Crystal  Case  Functional  Remark  Result
N on O's site in amorphous InGaZnO4 (cooled at 3 K/ps)  at an O site originally bonded to Zn at 1.96 Å, Ga at 2.02 Å, In at 2.19 Å, In at 2.26 Å  DD-PBE0  a learned potential made the glass; not checked against measurements, and a related check on crystals missed; a single hole may be bound too weakly; one site in one model  effective correlation energy U -0.42 eV
interstitial C near the SiO2/4H-SiC interfaces on both polar faces  4.2 Å into the 4H-SiC from interface 1, the Si face, (0001), of 4H-SiC against SiO2, bonded to 1 C + 2 Si at charge +2, bonded to 1 C + 3 Si at charge -2  HISS  one site in one model; a lower state of another sort isn't counted; the same calculation in HSE06 missed its lab check  effective correlation energy U (charge +1) 0.82 eV